Formula	Space group	Case	Functional	Density of states within about 0.4 eV of the Fermi energy [states/eV per atom]
BaScSi	P4/nmm, #129	Sb incorporated on the Si sublattice, site fraction 1/8	r2SCAN meta-GGA	0.820